According to r2SCAN, CaIn2Sn2 (Cmcm) has a NN In–In separation of 3.26 angstrom, a nearest-neighbour bond length d(Ca–Sn) of 3.27 angstrom and a NN Sn–Sn separation of 3.27 angstrom. According to r2SCAN, Y$_{8}$Pd$_{24}$Al (Pm$\bar{3}$m) has a CIE 1976 lightness of 80, a CIELAB red-green coordinate a* of -3, a colour coordinate b* of 3 and a chroma in the CIE L*a*b* colour space of 4.